| crystal | symmetry | case | functional | remark | result |
|---|---|---|---|---|---|
| paraguanajuatite (Bi2Se3) | - | boron substituting for selenium (B_Se), Wyckoff 3a site with 6 Bi neighbours, mean distance 3.07 Å, chemical potentials set to the elemental phases | HSE06 hybrid DFT | an unsure finite-size correction; not checked against measurements | formation energy with the Fermi level at midgap 2.48 eV; most stable charge state with the Fermi level at midgap 5 e; defect formation energy at the valence band maximum (q = +5) 0.39 eV |
| rutile MgF2 | - | niobium substituting for magnesium (Nb_Mg), chemical potentials referenced to the elemental phases | HSE06 hybrid DFT | a hybrid suits this metal reservoir poorly; not checked against measurements | formation energy with the Fermi level at midgap 3.17 eV; most stable charge state with the Fermi level at midgap 1 e; defect formation energy at the valence band maximum (q = +3) -7.76 eV; defect formation energy at the valence band maximum (q = +2) -5.72 eV; defect formation energy at the valence band maximum (q = +1) -1.57 eV; defect formation energy at the valence band maximum (q = 0) 5.00 eV |
| cubic ordered Mg0.75Cd0.25Te | P-43m | silver interstitial (Ag_i), atomically ordered alloy, each species in equilibrium with its pure elemental phase | r2SCAN+rVV10 with HSE06 band edges | a lower state may be missing; not checked against measurements | formation energy with the Fermi level at midgap 0.82 eV; most stable charge state with the Fermi level at midgap 1 e |
| zinc-blende ZnTe | - | platinum interstitial (Pt_i), chemical potentials referenced to the elemental phases | HSE06 hybrid DFT | a lower state may be missing; a hybrid suits this metal reservoir poorly; not checked against measurements | formation energy with the Fermi level at midgap 1.24 eV; most stable charge state with the Fermi level at midgap 0.00 e; defect formation energy at the valence band maximum (q = +1) 1.03 eV; defect formation energy at the valence band maximum (q = 0) 1.24 eV |
| rock-salt PbSe | Fm-3m | silver substituting for lead (Ag_Pb), chemical potentials referenced to the elemental phases | HSE06 hybrid DFT | not checked against measurements | formation energy with the Fermi level at midgap 0.86 eV; most stable charge state with the Fermi level at midgap -1 e; defect formation energy at the valence band maximum (q = -1) 1.22 eV |
| cubic ZnS | - | chlorine substituting for sulfur (Cl_S), chemical potentials referenced to the elemental phases | r2SCAN with HSE06 band edges | not checked against measurements | formation energy with the Fermi level at midgap 0.12 eV; most stable charge state with the Fermi level at midgap 1 e |
| argutite (GeO2) | - | manganese substituting for germanium (Mn_Ge), chemical potentials referenced to the elemental phases | HSE06 hybrid DFT | a hybrid suits this metal reservoir poorly; not checked against measurements | formation energy with the Fermi level at midgap -0.32 eV; most stable charge state with the Fermi level at midgap 0.00 e; defect formation energy at the valence band maximum (q = 0) -0.32 eV; defect formation energy at the valence band maximum (q = -1) 2.15 eV |
| rhombohedral Pb2ZrTiO6 | R3m | selenium substituting for oxygen (Se_O), occupying the 9b position with 1 Ti and 1 Zr neighboring it at an average of 2.05 Å, atoms exchanged with the pure elemental phases | HSE06 hybrid DFT | a lower state may be missing; not checked against measurements | formation energy with the Fermi level at midgap 4.17 eV; most stable charge state with the Fermi level at midgap 0.00 e; defect formation energy at the valence band maximum (q = 0) 4.17 eV |
| cubic ordered Ga0.75Al0.25P | P-43m | nitrogen substituting for phosphorus (N_P), atomically ordered alloy, each species in equilibrium with its pure elemental phase | HSE06 hybrid DFT | not checked against measurements | formation energy with the Fermi level at midgap 0.98 eV; most stable charge state with the Fermi level at midgap 0.00 e; defect formation energy at the valence band maximum (q = 0) 0.98 eV |
| rhombohedral Bi2Te3 | - | platinum interstitial (Pt_i), chemical potentials referenced to the elemental phases | r2SCAN+rVV10 with HSE06 band edges | a lower state may be missing; not checked against measurements | formation energy with the Fermi level at midgap 0.78 eV; most stable charge state with the Fermi level at midgap 0.00 e |
| monoclinic ordered Ga0.125Al0.875N | Cm | lithium interstitial (Li_i), atomically ordered alloy, each species in equilibrium with its pure elemental phase | r2SCAN with HSE06 band edges | a lower state may be missing; not checked against measurements | formation energy with the Fermi level at midgap 1.13 eV; most stable charge state with the Fermi level at midgap 1 e |
| magnesium zinc selenide (MgZnSe₂) | P4̄m2, no. 115 | B dopant on a Zn site, an ordered alloy, with the pure elements as reservoirs | HSE06 hybrid DFT | not checked against measurements | formation energy with the Fermi level at midgap 2.52 eV; most stable charge state with the Fermi level at midgap 1 e; defect formation energy at the valence band maximum (q = +1) 1.04 eV |
| monoclinic Al7BN8 | Cm | chromium interstitial (Cr_i), atomically ordered alloy, growth limit most favourable to defect formation, chromium chemical potential of 0 eV measured from the element | r2SCAN with HSE06 band edges | a lower state may be missing; not checked against measurements | formation energy with the Fermi level at midgap 3.38 eV |
| luzonite Ga3AlAs4 | P-43m | K on Ga's site, an ordered alloy, with the pure elements as reservoirs | HSE06 hybrid DFT | not checked against measurements | formation energy with the Fermi level at midgap 3.47 eV; most stable charge state with the Fermi level at midgap -2 e; defect formation energy at the valence band maximum (q = +1) 3.46 eV; defect formation energy at the valence band maximum (q = 0) 3.74 eV; defect formation energy at the valence band maximum (q = -1) 4.37 eV; defect formation energy at the valence band maximum (q = -2) 5.14 eV |
| rock-salt PbS | - | indium substituting for lead (In_Pb), chemical potentials referenced to the elemental phases | r2SCAN+rVV10 with HSE06 band edges | not checked against measurements | formation energy with the Fermi level at midgap 0.09 eV; most stable charge state with the Fermi level at midgap 1 e |
| PbZrO3 | Pbam | Mn on Zr's site, with the pure elements as reservoirs | r2SCAN with HSE06 band edges | not checked against measurements | formation energy with the Fermi level at midgap 5.40 eV; most stable charge state with the Fermi level at midgap -1 e |